Simulation summary

| formula | symmetry | system | functional | EA [eV] | experiment |
|---|---|---|---|---|---|
| tetragonal zinc difluoride | - | (110) surface plane, thickness t = 6.8 Å | PBE+D3(BJ) | 4.9 | - |
| ordered Ga<sub>0.5</sub>Al<sub>0.5</sub>P | - | thin (11-20)-oriented layer, ≈8-Å-thick layer, film plane {110} in the underlying cubic frame, outermost P exchanged for N | PBEsol | 4.8 | - |
| alpha-SnO | P4/nmm | sheet, 2 layers | rev-vdW-DF2 | 3.6 | SnO (P4/nmm): electron affinity 3.8 eV (printed film about 4 nm thick, UPS) |
| trigonal ordered Cd<sub>0.5</sub>Mg<sub>0.5</sub>S<sub>0.5</sub>Te<sub>0.5</sub> | No. 156 | (11-20) surface plane, thickness t = 8.6 Å | PBEsol | 4.0 | - |